Computed values

orthorhombic Li2UF5 [Pmmn, #59] by r2SCAN+U shifted to the HSE06 gap -> refractive index in the long-wavelength limit 1.56, clamped-ion dielectric permittivity ε(∞) 2.42, refractive index at a wavelength of 589 nm 1.58, optical anisotropy Δn in the long-wavelength limit 0.058, birefringence (λ = 589 nm) 0.076, Abbe number 24
KGeON [Pca2<sub>1</sub>] by r2SCAN shifted to the HSE06 gap -> refractive index in the long-wavelength limit 1.81, clamped-ion dielectric permittivity ε(∞) 3.29, refractive index at a wavelength of 589 nm 1.84, optical anisotropy Δn in the long-wavelength limit 0.021, birefringence (λ = 589 nm) 0.022, Abbe number 38
Li<sub>2</sub>PaF<sub>7</sub> [C2/c] by r2SCAN shifted to the HSE06 gap -> refractive index in the long-wavelength limit 1.58, clamped-ion dielectric permittivity ε(∞) 2.48, refractive index at a wavelength of 589 nm 1.59, optical anisotropy Δn in the long-wavelength limit 0.014, birefringence (λ = 589 nm) 0.015, Abbe number 51
BaLaAgSe2S [Cmcm] by r2SCAN+rVV10 shifted to the HSE06 gap -> refractive index in the long-wavelength limit 2.51, clamped-ion dielectric permittivity ε(∞) 6.31, refractive index at a wavelength of 589 nm 2.69, optical anisotropy Δn in the long-wavelength limit 0.050, birefringence (λ = 589 nm) 0.056, threshold energy for direct absorption of 1 per micrometer 2.89 eV
SmYO2S [P3m1] by r2SCAN shifted to the HSE06 gap -> refractive index in the long-wavelength limit 2.16, clamped-ion dielectric permittivity ε(∞) 4.68, refractive index at a wavelength of 589 nm 2.22, optical anisotropy Δn in the long-wavelength limit 0.002, birefringence (λ = 589 nm) 0.001, Abbe number 29
MgHgSe2 [I-42d] by r2SCAN+rVV10 shifted to the HSE06 gap -> refractive index in the long-wavelength limit 2.51, clamped-ion dielectric permittivity ε(∞) 6.32, refractive index at a wavelength of 589 nm 2.81, optical anisotropy Δn in the long-wavelength limit 0.016, birefringence (λ = 589 nm) 0.036, threshold energy for direct absorption of 1 per micrometer 1.74 eV
NaPb<sub>2</sub>GaBr<sub>6</sub> [R3] by r2SCAN shifted to the HSE06 gap+SOC -> refractive index in the long-wavelength limit 2.17, clamped-ion dielectric permittivity ε(∞) 4.72, refractive index at a wavelength of 589 nm 2.35, optical anisotropy Δn in the long-wavelength limit 0.010, birefringence (λ = 589 nm) 0.012, threshold energy for direct absorption of 1 per micrometer 2.45 eV
Tl2InAt3 [Immm] by r2SCAN+rVV10 shifted to the HSE06 gap -> refractive index in the long-wavelength limit 2.76, clamped-ion dielectric permittivity ε(∞) 7.61, refractive index at a wavelength of 589 nm 3.26, optical anisotropy Δn in the long-wavelength limit 0.009, birefringence (λ = 589 nm) 0.058, threshold energy for direct absorption of 1 per micrometer 1.66 eV